amorphous In-Ga-Zn-O (In:Ga:Zn = 1:2:1), Ga atom (bonded to 5 O; 4.00 Å from the defect) at an O vacancy with one H 2.4 Å away (charge -1; as H on metal; the missing O was bonded to 3 Ga; the metals nearest to the vacant site are Ga at 1.4 Å, Zn at 2.0 Å, Ga at 2.3 Å, Zn at 3.0 Å and Ga at 3.2 Å) by HSE06 on r2SCAN geometries (remark: such values missed their lab check; a learned potential made the glass; metals trap two of the electrons, and in HSE06 such forms are almost never as stable as charge +1) -> ⁷¹Ga QCC (C_Q) -27.6 MHz
amorphous indium-gallium oxide (1:5 In:Ga), Ga atom (bonded to 4 O; 3.46 Å from the defect) at an O vacancy with one H 2.9 Å away (charge -1; as H on metal; the missing O was bonded to 4 Ga; the metals nearest to the vacant site are Ga at 1.4 Å, Ga at 1.5 Å, Ga at 2.4 Å, Ga at 3.5 Å and Ga at 3.8 Å) by HSE06 on r2SCAN geometries (remark: such values missed their lab check; a learned potential made the glass; metals trap two of the electrons, and in HSE06 such forms are almost never as stable as charge +1) -> ⁷¹Ga QCC (C_Q) 29.4 MHz
amorphous gallium-zinc oxide (2:1 Ga:Zn), Ga atom (bonded to 5 O; to 4 O without the defect; 2.42 Å from the defect) at interstitial H (charge -1; as a hydroxyl; nearest metals Ga at 2.4 Å, Ga at 2.5 Å, Ga at 2.6 Å, Ga at 2.8 Å and Zn at 3.0 Å) by HSE06 on r2SCAN geometries (remark: such values missed their lab check; a learned potential made the glass; metals trap two of the electrons; includes a lasting rearrangement of the glass) -> ⁷¹Ga QCC (C_Q) 15.8 MHz
amorphous In-Ga-Zn-O (In:Ga:Zn = 3:2:1), Ga atom (bonded to 4 O at 1.81 to 1.89 Å), pristine structure from quench run 7 by LAK on r2SCAN geometries (remark: such values missed their lab check; a learned potential made the glass) -> ⁷¹Ga QCC (C_Q) -18.8 MHz